At the r2SCAN meta-GGA level, GdBiFe2O6 in Pmc21, #26 (gap: HSE06, wavelength: 589, thickness: 500) shows a theoretical Kane energy E_P of the lowest direct interband transition of 0.08 eV.
At the r2SCAN meta-GGA level, SrSm2Se4(211) in I-42d, #122 shows a surface energy of 0.66 J/m2.
According to Meep, on r2SCAN+rVV10 with the gap of HSE06, BiZn4Sb7O16 in P1, #1 has a WGP extinction ratio at 193 nm of 32.4 dB and a wire-grid transmission for the passed polarisation at 193 nm of 29 %.
At the r2SCAN+U level, Ni2GeO4 in Pnma shows a cell volume per atom of 10.7 Å^3/atom.
According to r2SCAN+rVV10, harmonic, Cu2HgSnTe3S in Cm, #8 has a square root of the one-axis MSD of tellurium atoms at 298 K from vdW-corrected r²SCAN of 0.117 Å.
According to r2SCAN+rVV10 with the gap of HSE06, with independent particles, Ca3PbTe4 in Pm-3m, #221 has a film extinction coefficient at 248 nm of 2.02 and a n (film, λ = 248 nm) of 2.48.
At the r2SCAN meta-GGA level, YSc6Se8 in P63mc, #186 shows a net magnetization of 0.00 μ_B/atom.
According to rev-vdW-DF2, TlAlF4 in P4/mmm, #123 has a heat of formation of -3.10 eV atom⁻¹.